Calculated properties

When K on Ga's site in zinc-blende GaSb [F-43m] is calculated with DD-RSH-CAM, the shortest K–Sb separation, defect charge 0 is 3.04 angstrom, the displacement of K from the lattice site in charge state 0 is 1.53 angstrom, the shortest K–Sb separation, defect charge -2 is 2.99 angstrom and the displacement of K from the lattice site in charge state -2 is 1.43 angstrom.
When the band of the skeletal bend at C bonded to three C and Ru (mixed with the C-C stretch of CH3 bonded to C; the highest in wavenumber of 4 such; one mode per cell) at the reacting site after the step O-H* + Ru(EtCp)(dmpd) → O-Ru(dmpd)* + EtCpH (dmpd = 2,4-dimethylpentadienyl) on α-cristobalite SiO2(101) with 4.9 single silanols per nm² (1.6 nm² cell) is calculated with rev-vdW-DF2 (remark: not checked against measurements; the product may have lower forms), the IR intensity per cell with the field normal to the surface is 3.6 km/mol.
We ran r2SCAN+rVV10 on the reaction Te (adatom) + Si (top layer) → Te (top layer) + Si (adatom) (an adatom's exchange into the top layer) on clean Si0.75Ge0.25(001)-(2×1) with ain-plane = a_Si (ε = −1.0%) (2.36 nm² supercell) (remark: not checked against measurements; a bare dimer is flat rather than buckled in some state; one random arrangement of the alloy) and found that its ΔE_rxn is 0.91 eV.
When the band of the rock of CH3 bonded to Al (mixed with the Al-C stretch of CH3 bonded to Al; 2 modes per cell) at the reacting site before the step Cl* + AlMe2* → AlMe2Cl (earlier: AlMe2Cl monomer dissociates at its bond to Cl) on pristine Ir(111) slab (1.0 nm² surface cell) is calculated with PBEsol (remark: such values missed their lab check in r2SCAN+rVV10), the harmonic band position averaged over modes with intensities as weights is 639 cm^-1.
We ran r2SCAN with half a core hole on an O atom (neighbours Ga at 1.84 Å (which has 4 O), Ga at 1.86 Å (4 O), Ga at 1.98 Å (3 O); 2.16 Å from the defect) at an O vacancy (charge 0; the missing O was bonded to 3 Ga; nearest metals Ga at 1.4 Å, Ga at 1.6 Å, Ga at 2.3 Å, Ga at 3.1 Å and Ga at 3.6 Å) in amorphous Ga2O3 (remark: such values missed their lab check; a learned potential made the glass) and found that its O K-edge XAS onset shift vs. the same atom in the defect-free structure is -0.31 eV and its centre-of-gravity shift of the O K-edge absorption spectrum with respect to the same atom in the defect-free cell is -0.34 eV.
We ran rev-vdW-DF2 on atomic hydrogen on Mo(100) (H coverage 10.1 atoms/nm² (8 per cell), most weakly bound adatom at its most stable site, the rest staying adsorbed) and found that its ν_min(H) (lowest of 3 modes, fixed host) is 497 cm^-1, its vibrational wavenumber of H in the frozen host (intermediate mode of three) is 1039 cm^-1 and its frozen-host frequency of the hardest of the three vibrational modes of the hydrogen atom is 1297 cm^-1.
We ran transition-state theory on r2SCAN+rVV10 on the reaction Si-O + H2 → Si-H + H-O of one molecule with one Si-O bond in non-crystalline MgSiO3 (for cleavage of one typical Si–O bond of length 1.68 Å, Si center bound to 4 O, departing O bound to 2 Si and 1 Mg, angles at O of 90° and 154° to the bond) (remark: not checked against measurements; a learned potential made the glass; no tunnelling or back reaction) and found that its log10(A/s⁻¹) at 25 °C (ZPE term included in A) is 11.3, its log10(A/s⁻¹) at 400 °C (ZPE term included in A) is 11.6 and its log10(A/s⁻¹) at 900 °C (ZPE term included in A) is 11.5.
When an O atom (bonded to 2 Si at 1.63 Å and 1 Hf at 2.79 Å; 4.2 Å from the defect's centre; 1.7 Å into the amorphous SiO2 from the interface) at an O vacancy (charge +2; 0.6 Å into the amorphous SiO2 from the interface) in a stack of HfO2 (monoclinic, (001) orientation) on SiO2 (amorphous) is calculated with HSE06 ΔSCF (remark: atoms' shifts narrowly missed their lab check; one small model of the interface; includes this model's interface dipole), the O 1s core-level shift relative to the mean binding energy inside the defect-free monoclinic HfO2 is 2.40 eV.
We ran r2SCAN molecular dynamics on the recoil ejection of HfBr2 from the surface of originally bare monoclinic HfO2(-111) on which O has been replaced by 2 Br at 3.1 per nm² (single trajectory, E_recoil = 30.62 eV, HfBr2 with its bridging ligands kicked collectively along the outward normal, 4 Hf–O + 3 Br–Hf bonds to the surface, Hf depth 2.50 Å below the top atom, cell area 1.31 nm², 0 K) and found that its potential energy change at 312.98 fs is 18.48 eV.
When the gas-phase abstraction Rh(Me-amd)(CO)2 + O → Rh(CH3NC(CH3)NCH2)(CO)2 + OH (Me-amd: N,N'-dimethylacetamidinate) is calculated with PW6B95-D3(BJ)//ωB97X-D3(BJ) (remark: the same calculation in ωB97M-V missed its lab check on activation energies), the enthalpy barrier at 298 K with respect to the free reactants on the triplet potential energy surface is -54.9 kJ mol⁻¹.
We ran r2SCAN ΔSCF on HSE06 geometries on a Ga atom (bonded to 1 O at 1.89 Å and 3 N at 1.94 to 1.96 Å; 2.6 Å from the defect's centre; 0.9 Å into the GaN from the interface at the Ga face (0001) of GaN) at interstitial H (charge -1; 2.7 Å into the GaN from the interface at the Ga face (0001) of GaN) in a stack of Al2O3 film on the GaN(0001) substrate (remark: atoms' shifts narrowly missed their lab check; one small model of the interface; the glass has partly ordered) and found that its Ga 2p binding energy shift referenced to the average in the interior of defect-free GaN is -0.15 eV.
We ran ωB97X-D3(BJ) on the reaction of gaseous Pt(CH3)2(cod) with Zn(C2H5)2 to give Pt(C2H5)(CH3)(cod) and Zn(C2H5)(CH3) (cod: 1,5-cyclooctadiene) and found that its S(products) − S(reactants) at 298 K and 1 bar is 0.6 J/(mol K) and its ZPE contribution to the enthalpy of reaction is -0.2 kJ mol⁻¹.
When a-Sn-Zn-O (Sn:Zn = 1:2) containing an H_i defect (independent structural model 6 with 154 atoms) is calculated with HISS + transition-state theory with r2SCAN prefactors (remark: a learned potential made the glass; the activation energy is too high, to judge by measurements on In-Ga-Zn oxides), the activation energy of the defect diffusion coefficient, charge +1, 100–400 °C is 1.26 eV and the log10 of the diffusion pre-exponential factor D0 in cm²/s, charge state +1, 100 to 400 °C is -0.9.
We ran TASK on r2SCAN geometries on Cu-doped ZnTe (F-43m, 5.6×10²⁰ cm⁻³, 3.12% of Zn sites substituted) (periodically repeated neutral impurity, at the pure host's r2SCAN+rVV10 lattice constants, SOC not included) (remark: the same calculation in HSE06 missed its lab check; the mass is rough, as the band is strongly mixed) and found that its m*_opt (holes) is 0.585 m₀ and its Drude plasma frequency is 1.14 eV.
When an O atom (of a hydroxyl; neighbours Ga at 1.90 Å (which has 4 O), Zn at 2.07 Å (5 O); H at 0.978 Å; 0.98 Å from the defect) at interstitial H (charge +1; as a hydroxyl; nearest metals Ga at 2.4 Å, Zn at 2.6 Å, Zn at 2.8 Å, Ga at 2.8 Å and In at 3.0 Å) in amorphous In-Ga-Zn oxide (In:Ga:Zn = 1:1:2) (1 eV broadening, energy scale calibrated to ZnO's measured peak) is calculated with r2SCAN with half a core hole (remark: such values missed their lab check; a learned potential made the glass), the leading-edge position of the O K-edge XAS at σ_abs = 0.25 Mb is 534.34 eV, the E_centroid (O K-edge XAS, 528–548 eV) is 539.81 eV and the energy position E_max of the only O K-edge XAS maximum is 538.8 eV.
When O_i near the SiO2/Si0.5Ge0.5(001) interface, Si0.5Ge0.5 coherently strained to Si (1.7-Å depth in Si0.5Ge0.5 relative to interface 1, 2 Si first neighbours at q = 0 versus 3 at q = -2) is calculated with TASK (remark: one site in one model; a metastable level in HSE06; its depth differs with its charge; the same calculation in HSE06 missed its lab check), the thermodynamic charge transition level ε(-1/-2) referenced to the Si0.5Ge0.5 valence band maximum is 0.38 eV.
When C_O with added H near the a-Al2O3/a-InGaZnO4 interface (depth in a-InGaZnO4 = 6.9 Å, relative to interface 1) is calculated with r2SCAN (remark: one site in one model; shallow levels aren't counted; the passivant doesn't stay bonded at the defect; includes a wider rearrangement of the stack; its depth differs with its charge), the charge state stable throughout the band gap of amorphous InGaZnO4 is 7 e.
When an O atom (bonded to 1 In, 1 Ga and 1 Zn; 3.92 Å from the defect) at an O vacancy holding two H (charge 0; as two H on metals; the missing O was bonded to 1 In, 1 Ga and 2 Zn; nearest metals Ga at 1.6 Å, Zn at 1.9 Å, In at 2.5 Å, Zn at 2.7 Å and Zn at 3.4 Å) in amorphous mixed oxide of indium, gallium and zinc in the atomic proportions 4:2:3 is calculated with r2SCAN (remark: such values missed their lab check; a learned potential made the glass), the ¹⁷O C_Q is -4.59 MHz and the electric field gradient asymmetry parameter is 0.70.
We ran ωB97M-V/C-PCM//B3LYP-D4 on the aqueous cleavage of the Ge-O bond of Ge(OH)F2-OSiH3 (a cluster model of SiGe's oxide) by HF2⁻ (3 further explicit waters, etchant at 1 mol/L, associative path) (remark: this method missed its lab check; in ωB97M-V/SMD it lies below a neighboring minimum, so is no barrier from that side) and found that its G(TS1) − G(separated reactants) for Ge–F bond formation with H transfer at 25 °C is 14.5 kJ mol⁻¹ and its TS3 free energy referenced to the free reactants (H transfer, 25 °C) is -48.8 kJ mol⁻¹.
We ran LDA on the polar Pca2₁ phase of Hf0.25Zr0.75O2 with 3.12 cat.% Si (zero external stress, single Zr24Hf7SiO64 SQS cell, concerted ferroelectric switching by O migration across the cation layers via Pbcm) (remark: the same calculation in r2SCAN+rVV10 missed its lab check; real films switch at far lower fields) and found that its homogeneous-switching coercive field from the path's steepest slope, forward is 18.1 MV/cm and its intrinsic Ec from the steepest slope of the path (backward) is 18.3 MV/cm.
We ran PBE0-D3(BJ)//ωB97X-D3(BJ) on the gas-phase dissociation NbCl5(SMe2) → NbCl5 + Me2S (remark: not checked against measurements) and found that its BDE(0 K) is 0.89 eV.
We ran r2SCAN molecular dynamics on the recoil ejection of AlCl from the surface of Cl-modified Al(111) (4.8 Cl nm⁻² added to the bare surface) (kick along the outward normal to the group fragment of 1 Al and 1 Cl as a whole with ligands that it shared with its neighbours, which has 9 Al-Al and 1 Cl-Al bonds to the surface and whose Al lies 5.60 Å below the highest atom, 0.83 nm² cell at 0 K) (remark: this method missed its lab check on differences between elements' cohesive energies; a weaker kick already tears the group apart; it passes close to another atom; the threshold for a recoil of one of its atoms alone could be quite different) and found that its minimum recoil energy for the Al to leave as Al2Cl4 is 4.93 eV.
When dissociation of adsorbed SiH3CH3 into SiH2CH3* and H* on Si-terminated CoSi2(111) bearing 3.6 CO per nm² (supercell area of 1.12 nm²) is calculated with r2SCAN+rVV10//rev-vdW-DF2 (remark: the same calculation in rev-vdW-DF2 missed its lab check on clean surfaces' barriers; any barrier to entering the layer is left out), the transition-state energy referenced to the vapor-phase reactant is 0.16 eV.
When the reaction Ga-O + H2O → Ga-OH + H-O of one molecule with one Ga-O bond in non-crystalline InGaZnO4 (representative Ga–O bond of 1.87 Å, attacked Ga 5-coordinated by O, leaving O bonded to 1 Ga, 2 Zn and 1 In at 103°, 106° and 131° to the bond) is calculated with r2SCAN+rVV10 (remark: barely checked against measurements; a learned potential made the glass; other bonds change too; probably about 0.2 eV too low, to judge by coupled cluster on molecules; the search is unsure in glasses with a metal; the attacked bond doesn't fully break), the ETS (vs. free gas + empty glass) is 0.89 eV.
We ran G0W0@ωB97X-D3(BJ)//ωB97X-D3(BJ) on gaseous PMe2(iPr) (name: isopropyldimethylphosphine) and found that its electron binding energy of occupied level 1, numbered downward from the highest with degenerate levels taken together is 8.5 eV, its electron binding energy of occupied level 2, numbered downward from the highest with degenerate levels taken together is 10.8 eV, its electron binding energy of occupied level 3, numbered downward from the highest with degenerate levels taken together is 11.4 eV, its electron binding energy of occupied level 4, numbered downward from the highest with degenerate levels taken together is 12.2 eV, its electron binding energy of occupied level 5, numbered downward from the highest with degenerate levels taken together is 12.5 eV and its electron binding energy of occupied level 6, numbered downward from the highest with degenerate levels taken together is 13.6 eV.
When the reaction Hf(N(CH3)2)2CpN* → Hf(N(CH3)2)2(Cp)* + N* on Hf/N-terminated HfN(100) is calculated with harmonic transition-state theory on optB88-vdW//rev-vdW-DF2 (remark: the same calculation in rev-vdW-DF2 missed its lab check on barriers; a lower minimum than the products' lies just after the saddle; only an estimate, as no saddle converged), the base-10 logarithm of the per-site reverse rate constant in s⁻¹ at 300 °C and unit coverages is 9.7.
When the gas-phase oxygen transfer Ir(Me-amd)(CO)2 + N2O → IrO(Me-amd)(CO)2 + N2 (Me-amd: N,N'-dimethylacetamidinate) is calculated with transition-state theory with Eckart tunneling on ωB97M-V//ωB97X-D3(BJ) (remark: this method missed its lab check on rates; spin-contaminated; a far lower saddle may exist), the log10 of the per-collision reaction probability at 100 °C in the high-pressure limit is -26.8, the log10 of the per-collision reaction probability at 200 °C in the high-pressure limit is -22.1, the log10 of the per-collision reaction probability at 300 °C in the high-pressure limit is -18.9 and the log10 of the per-collision reaction probability at 400 °C in the high-pressure limit is -16.7.
We ran r2SCAN ΔSCF on r2SCAN+rVV10 geometries on a C atom (in C5H7O2; bonded to 3 H and C; one of 2 alike) of reacted acetylacetone (enol) (split into C5H7O2 (on Si) and H (on Si)) on adsorbate-free Si(111) (2×2) surface with adatoms and rest atoms (0.65 nm⁻² coverage) (remark: not checked against measurements; the real surface's full reconstruction is left out; other products may be lower; less sure, as electrons probably drifted into a level that the hole pulls down) and found that its core-level shift of C 1s with respect to the C bonded to 3 H and C in gaseous acetylacetone, averaged over 2 such atoms is -0.85 eV and its final-state (screening) part of the C 1s shift (relative to C bonded to 3 H and C in gaseous Hacac, a mean over 2 such atoms) is -2.02 eV.
When an O atom (bonded to 1 Ga and 3 Zn at 1.89 to 2.10 Å) in a-Ga-Zn-O (cation ratio Ga:Zn = 1:1) (pristine, quenched model 6) is calculated with HSE06 on r2SCAN geometries (remark: such values missed their lab check; a learned potential made the glass; the sign means little, as η is near 1), the ¹⁷O C_Q is -3.54 MHz.
We ran r2SCAN on an O atom (bonded to 4 In; 3.25 Å from the defect) at interstitial H (charge -1; as H on metal; nearest metals Zn at 1.7 Å, In at 1.8 Å, In at 2.8 Å, In at 2.8 Å and Ga at 3.4 Å) in amorphous mixed oxide of indium, gallium and zinc in the atomic proportions 3:1:2 (remark: such values missed their lab check; a learned potential made the glass; usually not the lowest form at this charge) and found that its ¹⁷O C_Q is 1.48 MHz and its electric field gradient asymmetry parameter is 0.49.
When a Zn–Li defect pair (Zn_{Ga}–Li_{i}) in wurtzite GaN (lowest-energy configuration for each charge state) is calculated with HSE06 (remark: not checked against measurements), the P_min (q = 0), lowest principal value of the elastic dipole tensor Pij (P > 0 for expansion) is 6.5 eV, the middle principal value of the elastic dipole tensor Pij at q = 0 (positive = expands the crystal) is 7.0 eV and the largest principal value of the elastic dipole tensor in charge state 0 (positive for lattice expansion) is 8.0 eV.
We ran ωB97X-D3(BJ) on the InCl3 + GeH4 → InHCl2 + GeH3Cl ligand-exchange transition state in the gas phase (S = 0 pathway) and found that its imaginary frequency magnitude is 347 cm^-1, its additional inter-reactant In–Ge bond distance is 3.18 angstrom, its Mayer bond order for the additional inter-reactant In-Ge bond is 0.18 and its Hirshfeld charge of the first reactant fragment is -0.14 e.